Computed values

Co2PdPt2 [I4mm] was studied in r²SCAN, where its enthalpy of formation equals -0.11 eV per atom.